Simulation summary

Q: What does r²SCAN on r²SCAN+rVV10 geometries give for an unsupported 6-cation-layer HfO2 (100) slab cleaved from the cubic Fm-3m phase (with 1 H2O taken up on each face per 25 Å² cell) (remark: the same calculation in r2SCAN+rVV10 missed its lab check; the film left that phase as it relaxed, and what it became depends on the search; the bare film was held to its symmetry)?
A: The reaction energy per H2O taken up by the bare film (negative if exothermic) is -4.520 eV.

Task: estimate the r²SCAN ΔSCF on r²SCAN+rVV10 geometries result for an O atom (in a molecule with no bond to the surface; bonded to C and Si; accepting an H bond from O; one of 2 alike) of intact adsorbed SiMe2(OMe)2 on OH-terminated α-cristobalite SiO2(101) bearing 4.9 single Si–OH groups per square nanometer (coverage 0.61 per nm²) (remark: not checked against measurements).
Answer: core-level O 1s binding-energy shift (relative to O bonded to C and Si in gaseous SiMe2(OMe)2) 0.47 eV, initial-state part of the O 1s shift (relative to O bonded to C and Si in gaseous SiMe2(OMe)2) 1.29 eV and final-state (screening) part of the O 1s shift (relative to O bonded to C and Si in gaseous SiMe2(OMe)2) -0.82 eV